Relaxed structures from a DFT study of an N vacancy near the interface of SiO2 on the polar faces of Al0.25Ga0.75N

They can include metastable forms and reference structures, such as a clean host or a free molecule. Learned potentials proposed many of the starting structures, and made any amorphous part.

A periodic cell (Al20Ga59H6N74O73Si33, charge -4, net moment 1 μB), relaxed in r2SCAN:
265
Lattice="11.4786 0 0 -0.4415 11.4701 0 0.8757 -0.6175 24.9292" pbc="T T T"
N 2.235 8.852 0.374
N 8.44 7.192 0.471
N 4.569 11.058 0.528
N 9.34 4.162 0.62
N 0.102 6.452 0.644
N 5.371 7.931 0.633
N 6.187 4.896 0.694
N 3.247 5.719 0.659
N 1.802 0.414 0.802
N 7.161 1.906 0.816
N 0.971 3.403 0.783
N 10.689 9.575 0.784
N 7.727 10.332 0.776
N 10.306 1.141 0.87
N 4.068 2.701 0.898
Ga 7.973 5.413 1.238
Ga 1.866 7.036 1.233
Ga 10.239 7.72 1.214
Ga 4.032 9.3 1.191
Al 0.986 10.063 1.245
Ga 6.728 0.089 1.33
Ga 3.682 0.848 1.27
Ga 11.09 4.707 1.306
Al 4.964 6.177 1.346
Ga 7.158 8.525 1.297
Al 0.525 1.671 1.409
Ga 8.943 2.402 1.376
Ga 2.723 3.98 1.393
Al 9.421 10.862 1.403
Ga 5.845 3.17 1.47
N 1.031 9.971 3.131
N 3.652 0.86 3.215
N 11.095 4.701 3.237
N 7.96 5.45 3.209
N 4.942 6.221 3.237
N 1.91 7.01 3.205
N 10.206 7.723 3.173
N 7.086 8.495 3.226
N 4.038 9.229 3.171
N 6.697 0.1 3.26
N 0.543 1.673 3.251
N 8.897 2.417 3.304
N 2.738 4.008 3.309
N 9.368 10.805 3.261
N 5.836 3.212 3.368
Ga 1.868 0.336 3.81
Al 2.316 8.761 3.842
Ga 10.709 9.509 3.836
Ga 10.252 1.136 3.899
Ga 4.044 2.647 3.934
Ga 0.964 3.451 3.92
Ga 9.323 4.216 3.91
Al 6.245 4.974 3.912
Al 3.196 5.751 3.891
Ga 0.101 6.487 3.857
Ga 8.443 7.226 3.872
Al 5.349 7.996 3.852
Ga 7.578 10.288 3.906
Ga 4.484 11.036 3.922
Ga 7.132 1.881 3.954
N 1.783 0.333 5.691
N 5.339 8.023 5.747
N 2.335 8.735 5.745
N 10.215 1.126 5.815
N 4.027 2.661 5.84
N 0.924 3.463 5.838
N 9.372 4.218 5.847
N 6.25 4.965 5.799
N 3.162 5.766 5.781
N 0.123 6.449 5.817
N 8.442 7.237 5.813
N 10.678 9.504 5.766
N 7.529 10.318 5.845
N 4.497 11.018 5.85
N 7.1 1.841 5.878
Ga 0.533 1.626 6.412
Ga 8.886 2.401 6.446
Al 11.114 4.701 6.448
Al 1.866 6.998 6.41
Ga 10.228 7.732 6.428
Al 4.063 9.272 6.443
Ga 0.986 10.039 6.384
Ga 9.341 10.79 6.415
Al 6.639 0.088 6.475
Ga 5.788 3.173 6.492
Ga 2.72 3.963 6.458
Ga 8.001 5.457 6.513
Ga 4.936 6.247 6.506
Ga 7.096 8.507 6.477
Ga 3.487 0.86 6.668
N 0.562 1.594 8.334
N 11.113 4.671 8.329
N 1.867 6.99 8.301
N 4.141 9.154 8.331
N 1 10.093 8.311
N 9.339 10.779 8.341
N 6.641 0.092 8.358
N 8.884 2.39 8.358
N 5.769 3.203 8.446
N 2.741 3.992 8.394
N 10.208 7.744 8.358
N 7.082 8.465 8.434
N 7.963 5.425 8.463
N 5.006 6.216 8.494
Al 2.02 0.402 8.848
Ga 10.249 1.115 8.915
Ga 0.08 6.475 8.932
Ga 2.326 8.811 8.93
Ga 7.112 1.869 9.03
Al 3.993 2.694 8.983
Ga 0.984 3.381 9.006
Ga 9.351 4.157 9.027
Ga 10.722 9.538 8.969
Ga 7.539 10.287 8.972
Ga 3.201 5.737 9.068
Ga 8.457 7.229 9.091
Al 5.375 7.981 9.141
Ga 4.367 11.039 9.059
Al 6.252 4.926 9.151
N 1.831 0.374 10.775
N 10.243 1.131 10.829
N 2.314 8.738 10.847
Ga 3.704 0.815 10.935
N 4.051 2.736 10.853
N 0.129 6.499 10.855
N 10.696 9.533 10.909
N 7.598 10.296 10.895
N 7.221 1.885 10.963
N 0.955 3.319 10.954
N 9.393 4.095 10.952
N 8.486 7.22 11.034
N 6.291 4.921 11.12
N 3.152 5.742 11.078
N 5.354 8.001 11.104
Al 1.839 7.022 11.257
Ga 9.373 10.812 11.304
N 4.537 10.88 11.281
Al 0.525 1.529 11.466
Ga 11.179 4.683 11.489
Ga 6.708 0.109 11.614
Al 8.973 2.341 11.568
Ga 5.801 3.066 11.601
Ga 1.007 10.085 11.632
Ga 2.707 3.867 11.695
Ga 8.136 5.405 11.695
Ga 10.28 7.766 11.677
Ga 7.18 8.542 11.669
Al 3.944 9.186 11.737
Ga 4.952 6.208 11.825
O 11.724 1.029 13.118
O 5.411 2.207 13.174
H 2.682 3.807 13.226
O 11.416 5.133 13.242
H 10.455 7.852 13.197
O 9.314 2.116 13.268
O 3.177 8.828 13.306
O 7.11 0.047 13.364
O 8.726 5.294 13.432
O 7.557 8.96 13.431
O 5.037 6.219 13.695
Si 10.342 1.077 13.951
O 9.167 11.036 13.959
Si 7.593 10.436 14.073
Si 10.14 5.247 14.195
Si 5.422 2.386 14.742
Si 3.276 9.115 14.88
O 6.519 3.564 15.043
O 4.27 10.38 14.995
O 3.908 2.759 15.211
Si 4.428 6.338 15.174
O 10.212 6.548 15.22
O 10.283 4.03 15.268
O 3.16 5.303 15.313
O 10.784 1.494 15.47
O 3.87 7.798 15.574
O 6.931 10.403 15.581
O 5.857 1.146 15.694
O 1.32 3.3 15.692
Si 2.857 3.799 15.829
O 1.917 9.406 15.77
Si 5.453 11.017 15.882
Si 11.237 2.967 15.984
O 8.011 5.467 16.153
Si 7.361 3.971 16.332
O 5.459 6.152 16.448
Si 9.143 6.624 16.404
O 8.715 8.199 16.606
O 10.969 9.638 16.687
O 8.413 2.85 16.838
Si 1.039 9.355 17.122
O 3.168 3.817 17.408
Si 9.533 9.36 17.396
O 5.045 10.62 17.403
O 10.893 3.017 17.595
O 6.322 4.042 17.595
O 8.659 10.702 17.695
Si 5.872 5.566 17.899
O 9.732 6.217 17.868
O 1.11 7.937 17.958
Si 9.368 2.884 18.152
O 1.532 10.531 18.164
O 7.163 6.202 18.702
Si 3.27 4.625 18.772
Si 5.501 -0.392 18.938
O 1.982 5.581 18.942
O 4.588 5.574 18.875
O 9.937 8.864 18.894
Si 8.596 0.025 19.04
O 9.185 1.524 18.997
Si 8.705 5.729 19.027
O 4.571 0.932 19.121
O 8.913 4.118 19.123
O 7.014 0.062 19.248
Si 1.514 7.084 19.291
Si 1.756 -0.373 19.675
O 3.404 3.442 19.846
O 4.578 9.784 19.82
O 2.143 1.183 19.874
O 2.762 7.848 19.97
Si 3.616 1.862 20.061
O 11.257 10.877 20.096
Si 10.061 9.805 20.211
O 8.73 10.698 20.338
O 9.134 6.439 20.404
O 11.774 6.849 20.36
Si 3.371 9.154 20.707
O 2.217 10.288 20.74
Si 10.395 7.113 21.158
O 10.278 8.713 21.358
O 4.318 1.886 21.503
O 5.756 -0.269 22.061
O 3.661 8.706 22.242
Si 5.223 1.141 22.588
O 10.226 6.492 22.675
O 1.55 7.31 23.144
O 6.165 8.623 23.085
O 5.314 4.169 23.175
O 11.469 4.238 23.221
O 6.424 1.927 23.337
O 10.156 1.919 23.299
O 8.744 4.093 23.288
O 2.723 4.726 23.267
O 7.413 6.27 23.349
O 1.503 0.888 23.416
O 8.159 -0.561 23.487
O 4.683 6.594 23.462
Si 2.657 8.401 23.511
O 8.743 8.351 23.475
Ga 5.977 10.348 23.51
O 10.289 10.38 23.536
Ga 1.146 5.577 23.64
O 1.933 9.876 23.574
O 4.082 0.639 23.696
Si 10.168 3.46 23.739
Ga 6.987 3.719 23.702
Si 8.96 6.774 23.676
Ga 11.237 0.612 23.842
Si 4.175 5.075 23.796
Si 6.141 7.231 23.793
Si 8.825 9.875 23.944
Si 2.655 -0.054 23.983
H 7.995 1.257 24.721
H 1.877 2.788 24.688
H 11.504 9.045 24.693
H 5.034 2.143 24.818

A periodic cell (Al20Ga59H6N74O73Si33, charge -3), relaxed in r2SCAN:
265
Lattice="11.4786 0 0 -0.4415 11.4701 0 0.8757 -0.6175 24.9292" pbc="T T T"
N 2.256 8.879 0.403
N 8.456 7.22 0.483
N 4.585 11.086 0.541
N 9.354 4.185 0.632
N 5.389 7.965 0.643
N 6.205 4.93 0.685
N 3.256 5.754 0.656
N 0.114 6.475 0.652
N 1.828 0.44 0.818
N 7.186 1.924 0.814
N 0.98 3.419 0.788
N 10.712 9.598 0.806
N 7.742 10.355 0.793
N 10.333 1.162 0.888
N 4.088 2.733 0.896
Ga 7.99 5.437 1.233
Ga 1.876 7.063 1.229
Ga 10.257 7.746 1.218
Ga 4.053 9.331 1.201
Ga 6.745 0.113 1.337
Ga 3.7 0.879 1.272
Ga 11.107 4.727 1.304
Al 4.978 6.204 1.337
Ga 7.176 8.553 1.3
Al 1.006 10.099 1.27
Al 0.551 1.685 1.434
Ga 8.967 2.42 1.379
Ga 5.875 3.199 1.444
Ga 2.731 4.012 1.368
Al 9.439 10.885 1.414
N 3.677 0.9 3.219
N 11.114 4.721 3.235
N 7.988 5.483 3.198
N 4.958 6.253 3.225
N 1.92 7.051 3.196
N 10.226 7.754 3.175
N 7.106 8.521 3.226
N 4.054 9.267 3.18
N 1.051 10.023 3.164
N 6.708 0.119 3.268
N 0.58 1.677 3.282
N 8.924 2.434 3.307
N 5.883 3.246 3.336
N 2.739 4.051 3.278
N 9.383 10.828 3.272
Al 5.366 8.025 3.848
Ga 10.728 9.539 3.847
Ga 1.919 0.373 3.88
Ga 10.277 1.155 3.913
Ga 7.154 1.903 3.948
Ga 4.075 2.714 3.866
Ga 0.982 3.47 3.92
Ga 9.34 4.237 3.904
Al 6.27 5.01 3.891
Al 3.209 5.786 3.871
Ga 0.115 6.51 3.852
Ga 8.464 7.255 3.873
Al 2.329 8.795 3.855
Ga 7.595 10.314 3.914
Ga 4.495 11.078 3.942
N 4.077 2.794 5.739
N 5.349 8.06 5.738
N 1.901 0.38 5.796
N 10.258 1.139 5.826
N 0.939 3.474 5.836
N 9.384 4.235 5.835
N 6.282 5.019 5.77
N 3.172 5.811 5.755
N 0.131 6.469 5.801
N 8.463 7.271 5.805
N 2.34 8.763 5.751
N 10.704 9.539 5.77
N 7.535 10.345 5.848
N 7.125 1.858 5.869
N 4.485 11.067 5.879
Ga 8.915 2.413 6.445
Ga 5.835 3.228 6.446
Ga 2.732 4.013 6.419
Al 11.126 4.715 6.44
Al 1.871 7.02 6.406
Ga 10.247 7.759 6.434
Al 4.065 9.295 6.45
Ga 1.007 10.061 6.418
Ga 9.353 10.807 6.431
Al 6.641 0.112 6.497
Ga 0.572 1.636 6.451
Ga 8.024 5.487 6.504
Ga 4.947 6.276 6.488
Ga 7.108 8.53 6.48
Ga 3.62 1.058 6.662
N 11.116 4.655 8.312
N 1.862 6.957 8.28
N 4.121 9.146 8.322
N 0.969 10.033 8.338
N 9.331 10.776 8.343
N 6.592 0.09 8.376
N 0.612 1.546 8.371
N 8.907 2.378 8.351
N 5.822 3.233 8.392
N 2.747 3.966 8.351
N 7.975 5.431 8.443
N 10.208 7.73 8.351
N 7.078 8.469 8.423
N 5.003 6.216 8.464
Al 4.05 2.673 8.801
Ga 0.081 6.462 8.936
Ga 10.249 1.094 8.953
Ga 7.122 1.865 9.008
Ga 0.986 3.373 8.998
Ga 9.353 4.154 9.021
Ga 2.31 8.756 8.982
Ga 10.679 9.509 9.04
Ga 7.527 10.293 8.986
Al 1.862 0.23 9.072
Al 6.263 4.939 9.13
Ga 3.201 5.716 9.052
Ga 8.455 7.229 9.091
Al 5.368 7.975 9.133
Ga 4.291 10.965 9.119
N 4.039 2.584 10.671
N 11.598 6.482 10.849
N 1.775 0.389 10.905
N 10.214 1.116 10.859
N 7.2 1.867 10.933
N 0.936 3.324 10.925
N 9.378 4.083 10.937
N 2.352 8.652 10.85
N 10.624 9.507 10.938
N 7.574 10.285 10.896
N 3.148 5.671 11.046
N 8.46 7.186 11.021
Ga 3.617 0.743 11.078
N 6.262 4.883 11.088
N 5.36 7.971 11.08
N 4.513 10.854 11.217
Al 1.841 6.979 11.264
Ga 9.347 10.792 11.403
Al 0.482 1.56 11.505
Ga 5.757 3.022 11.526
Ga 11.164 4.682 11.484
Ga 6.689 0.09 11.576
Al 8.937 2.339 11.562
Ga 2.721 3.791 11.594
Ga 8.113 5.38 11.689
Ga 10.258 7.752 11.681
Ga 7.17 8.516 11.653
Al 3.929 9.13 11.717
Ga 4.936 6.181 11.812
Ga 0.911 10.035 12.136
O 5.322 2.211 13.116
H 2.824 3.632 13.114
O 11.666 1.199 13.172
O 11.41 5.108 13.237
H 10.387 7.761 13.204
O 7.016 0.007 13.338
O 9.194 2.134 13.275
O 3.278 8.753 13.312
O 8.714 5.273 13.417
O 7.535 8.941 13.413
O 5.013 6.177 13.674
O 9.123 11.052 13.794
Si 10.26 1.127 13.945
Si 7.548 10.425 14.028
Si 10.127 5.225 14.185
Si 5.384 2.367 14.698
Si 3.283 9.064 14.883
O 6.495 3.532 15.006
O 4.275 10.329 15.016
O 3.876 2.719 15.197
O 10.264 3.996 15.243
Si 4.395 6.285 15.152
O 10.198 6.516 15.219
O 3.123 5.246 15.261
O 10.664 1.461 15.493
O 5.835 1.125 15.639
O 3.837 7.734 15.589
O 6.951 10.419 15.557
O 1.286 3.228 15.673
Si 2.815 3.753 15.81
O 1.92 9.369 15.769
Si 5.456 11.004 15.87
Si 11.197 2.927 15.978
O 7.99 5.434 16.137
Si 7.334 3.936 16.304
O 5.435 6.087 16.416
Si 9.123 6.591 16.398
O 8.703 8.169 16.604
O 10.962 9.609 16.692
O 8.388 2.824 16.824
Si 1.038 9.334 17.116
O 3.122 3.802 17.389
Si 9.524 9.326 17.396
O 5.076 10.624 17.402
O 10.867 3.005 17.589
O 6.298 4 17.572
O 8.643 10.665 17.701
Si 5.852 5.525 17.876
O 9.708 6.184 17.864
O 1.111 7.927 17.976
Si 9.341 2.86 18.141
O 1.53 10.516 18.156
O 7.139 6.163 18.689
Si 3.247 4.603 18.754
Si 5.503 -0.403 18.939
O 4.567 5.547 18.851
O 9.925 8.83 18.897
Si 8.589 0.001 19.04
O 9.175 1.499 18.986
O 1.965 5.562 18.951
Si 8.681 5.697 19.021
O 4.568 0.917 19.128
O 8.884 4.086 19.122
O 7.011 0.047 19.274
Si 1.511 7.067 19.3
Si 1.749 -0.395 19.668
O 3.389 3.422 19.829
O 4.571 9.774 19.822
O 2.138 1.159 19.884
O 2.764 7.817 19.998
Si 3.607 1.848 20.056
O 11.251 10.851 20.089
Si 10.052 9.784 20.203
O 8.727 10.682 20.343
O 9.122 6.406 20.403
O 11.771 6.838 20.376
Si 3.366 9.14 20.706
O 2.202 10.262 20.741
Si 10.378 7.099 21.145
O 10.255 8.698 21.362
O 4.309 1.892 21.505
O 5.775 -0.244 22.068
O 3.667 8.721 22.255
Si 5.232 1.166 22.583
O 10.224 6.496 22.68
O 6.18 8.657 23.103
O 5.325 4.204 23.177
O 11.486 4.252 23.241
O 1.556 7.34 23.185
O 10.168 1.931 23.328
O 6.428 1.959 23.338
O 8.759 4.112 23.301
O 2.734 4.759 23.271
O 1.524 0.914 23.436
O 7.424 6.293 23.366
O 8.179 -0.531 23.512
O 4.697 6.631 23.475
Si 2.671 8.427 23.525
O 8.752 8.373 23.499
Ga 5.997 10.383 23.513
Ga 1.154 5.601 23.639
O 1.951 9.899 23.602
O 10.312 10.394 23.566
O 4.106 0.657 23.711
Si 10.182 3.476 23.749
Ga 6.999 3.749 23.687
Si 8.973 6.797 23.683
Si 4.186 5.111 23.791
Si 6.156 7.263 23.8
Ga 11.261 0.628 23.852
Si 2.678 -0.029 23.996
Si 8.843 9.898 23.958
H 8.033 1.263 24.719
H 1.869 2.781 24.692
H 11.535 9.073 24.714
H 5.055 2.162 24.814

A periodic cell (Al20Ga59H6N74O73Si33, charge -2, net moment 1 μB), relaxed in r2SCAN:
265
Lattice="11.4786 0 0 -0.4415 11.4701 0 0.8757 -0.6175 24.9292" pbc="T T T"
N 2.257 8.876 0.413
N 8.456 7.216 0.49
N 4.585 11.085 0.549
N 9.355 4.183 0.644
N 6.204 4.928 0.698
N 3.257 5.753 0.668
N 0.115 6.474 0.661
N 5.388 7.963 0.653
N 1.829 0.44 0.828
N 7.185 1.923 0.827
N 0.982 3.419 0.798
N 10.711 9.595 0.815
N 7.741 10.353 0.805
N 10.332 1.161 0.897
N 4.088 2.732 0.908
Ga 7.99 5.435 1.236
Ga 1.876 7.062 1.233
Ga 10.256 7.744 1.22
Ga 4.054 9.329 1.203
Ga 6.744 0.11 1.34
Ga 3.7 0.878 1.273
Ga 11.107 4.727 1.308
Al 4.978 6.204 1.343
Ga 7.176 8.549 1.301
Al 1.006 10.097 1.27
Al 0.55 1.684 1.435
Ga 8.967 2.419 1.383
Ga 2.733 4.011 1.375
Al 9.438 10.884 1.417
Ga 5.874 3.198 1.453
N 3.677 0.898 3.228
N 11.115 4.721 3.244
N 7.989 5.481 3.208
N 4.959 6.253 3.236
N 1.921 7.049 3.206
N 10.227 7.752 3.183
N 7.107 8.519 3.235
N 4.055 9.267 3.191
N 1.051 10.02 3.171
N 6.707 0.117 3.278
N 0.578 1.678 3.288
N 8.923 2.433 3.316
N 2.743 4.048 3.292
N 9.383 10.826 3.28
N 5.88 3.244 3.35
Ga 10.727 9.536 3.843
Ga 1.916 0.372 3.869
Ga 10.277 1.155 3.911
Ga 7.155 1.9 3.949
Ga 4.074 2.709 3.873
Ga 0.982 3.47 3.918
Ga 9.341 4.237 3.905
Al 6.271 5.009 3.893
Al 3.21 5.786 3.873
Ga 0.116 6.509 3.852
Ga 8.464 7.253 3.873
Al 5.367 8.025 3.85
Al 2.331 8.793 3.855
Ga 7.595 10.311 3.912
Ga 4.495 11.076 3.943
N 5.351 8.061 5.748
N 1.893 0.379 5.791
N 10.258 1.139 5.832
N 4.075 2.78 5.758
N 0.94 3.475 5.841
N 9.386 4.234 5.843
N 6.282 5.017 5.777
N 3.174 5.81 5.764
N 0.133 6.47 5.813
N 8.464 7.27 5.813
N 2.343 8.762 5.761
N 10.704 9.537 5.775
N 7.126 1.856 5.877
N 7.535 10.343 5.854
N 4.483 11.07 5.893
Ga 0.569 1.64 6.443
Ga 8.916 2.413 6.442
Ga 5.84 3.225 6.442
Ga 2.731 4.013 6.414
Al 11.127 4.715 6.437
Al 1.872 7.019 6.405
Ga 10.247 7.758 6.43
Al 4.068 9.294 6.449
Ga 1.006 10.06 6.401
Ga 9.352 10.807 6.423
Al 6.645 0.111 6.497
Ga 8.026 5.486 6.503
Ga 4.952 6.275 6.485
Ga 7.111 8.53 6.481
Ga 3.605 1.047 6.647
N 11.121 4.66 8.316
N 1.866 6.968 8.294
N 4.122 9.148 8.337
N 0.985 10.051 8.335
N 9.339 10.775 8.343
N 6.604 0.086 8.384
N 0.618 1.556 8.373
N 8.913 2.375 8.354
N 5.822 3.227 8.394
N 2.747 3.972 8.352
N 7.98 5.431 8.448
N 10.212 7.74 8.359
N 7.081 8.47 8.432
N 5.009 6.218 8.468
Al 4.05 2.688 8.8
Ga 10.257 1.094 8.949
Ga 0.077 6.462 8.931
Al 1.912 0.269 9.002
Ga 7.129 1.867 9.008
Ga 0.989 3.381 8.996
Ga 9.357 4.152 9.017
Ga 3.21 5.717 9.041
Ga 2.315 8.763 8.95
Ga 10.684 9.521 9.007
Ga 7.541 10.29 8.99
Al 6.268 4.935 9.127
Ga 8.457 7.227 9.09
Al 5.375 7.972 9.134
Ga 4.332 10.963 9.123
N 4.036 2.591 10.672
N 11.594 6.479 10.849
N 1.797 0.339 10.88
N 10.231 1.106 10.854
N 7.212 1.866 10.936
N 0.95 3.304 10.933
N 9.387 4.08 10.934
N 2.298 8.696 10.864
N 10.665 9.518 10.939
N 7.601 10.276 10.902
Ga 3.662 0.745 11.042
N 3.15 5.691 11.037
N 8.47 7.195 11.027
N 6.267 4.883 11.089
N 5.339 7.977 11.09
N 4.535 10.846 11.237
Al 1.832 6.968 11.254
Ga 9.355 10.8 11.447
Al 0.494 1.537 11.499
Ga 5.768 3.02 11.536
Ga 11.168 4.666 11.491
Ga 6.714 0.09 11.584
Al 8.956 2.335 11.557
Ga 2.727 3.801 11.601
Ga 8.121 5.376 11.689
Ga 10.26 7.734 11.691
Ga 7.165 8.515 11.659
Al 3.934 9.146 11.748
Ga 0.969 10.011 11.7
Ga 4.942 6.175 11.811
O 5.319 2.203 13.114
H 2.853 3.667 13.119
O 11.712 1.084 13.151
O 11.422 5.122 13.232
H 10.446 7.828 13.208
O 7.052 0.022 13.34
O 9.265 2.123 13.258
O 3.147 8.872 13.307
O 8.733 5.279 13.408
O 7.523 8.934 13.417
O 5.002 6.208 13.662
O 9.148 11.024 13.752
Si 10.305 1.095 13.935
Si 7.557 10.418 14.033
Si 10.14 5.224 14.19
Si 5.392 2.366 14.699
Si 3.259 9.101 14.898
O 6.504 3.535 14.986
O 4.319 10.309 15.013
Si 4.383 6.292 15.145
O 3.884 2.712 15.203
O 10.275 3.984 15.229
O 3.133 5.232 15.247
O 10.207 6.518 15.214
O 10.698 1.446 15.474
O 3.779 7.733 15.54
O 5.849 1.123 15.632
O 6.976 10.429 15.562
O 1.294 3.22 15.66
Si 2.822 3.747 15.816
O 1.916 9.434 15.788
Si 5.477 11.007 15.885
Si 11.207 2.92 15.976
O 7.995 5.446 16.116
Si 7.337 3.949 16.29
O 5.43 6.131 16.404
Si 9.128 6.6 16.395
O 8.716 8.18 16.599
O 10.96 9.632 16.697
O 8.388 2.835 16.814
Si 1.031 9.363 17.141
O 3.112 3.811 17.393
Si 9.524 9.338 17.407
O 5.085 10.634 17.41
O 6.285 4.023 17.541
O 10.865 2.998 17.578
O 8.634 10.669 17.708
Si 5.849 5.547 17.86
O 9.711 6.188 17.857
O 1.115 7.942 17.971
Si 9.338 2.865 18.135
O 1.52 10.536 18.185
O 7.141 6.175 18.67
Si 3.247 4.617 18.758
O 4.566 5.566 18.834
O 9.936 8.847 18.904
Si 5.502 -0.392 18.953
Si 8.585 0.01 19.049
O 9.173 1.506 18.98
O 1.967 5.578 18.955
Si 8.68 5.705 19.015
O 4.559 0.922 19.135
O 8.881 4.094 19.111
O 7.007 0.063 19.284
Si 1.507 7.082 19.303
Si 1.747 -0.374 19.699
O 3.405 3.438 19.832
O 4.572 9.78 19.826
O 2.133 1.182 19.904
O 2.752 7.84 20.003
Si 3.608 1.862 20.067
O 11.254 10.859 20.127
Si 10.051 9.794 20.219
O 8.725 10.692 20.349
O 9.117 6.412 20.397
O 11.762 6.852 20.372
Si 3.367 9.154 20.716
O 2.216 10.29 20.764
Si 10.37 7.104 21.146
O 10.239 8.7 21.372
O 4.311 1.903 21.515
O 5.776 -0.238 22.073
O 3.669 8.725 22.263
Si 5.232 1.17 22.591
O 10.218 6.493 22.678
O 6.178 8.657 23.112
O 5.327 4.206 23.188
O 1.558 7.337 23.193
O 10.162 1.93 23.342
O 8.761 4.118 23.317
O 11.487 4.251 23.254
O 2.733 4.753 23.285
O 1.523 0.913 23.449
O 6.428 1.959 23.354
O 7.42 6.29 23.374
O 8.179 -0.532 23.525
O 4.692 6.632 23.487
Si 2.673 8.424 23.531
O 8.748 8.367 23.514
Ga 5.997 10.384 23.514
Ga 1.155 5.599 23.643
O 1.949 9.895 23.619
O 10.313 10.388 23.581
O 4.107 0.655 23.72
Ga 7 3.749 23.694
Si 8.97 6.79 23.686
Si 10.182 3.475 23.759
Si 4.185 5.11 23.8
Si 6.154 7.262 23.806
Ga 11.259 0.626 23.855
Si 2.678 -0.031 24.003
Si 8.841 9.893 23.967
H 8.03 1.264 24.731
H 1.873 2.784 24.703
H 11.534 9.071 24.724
H 5.058 2.163 24.826
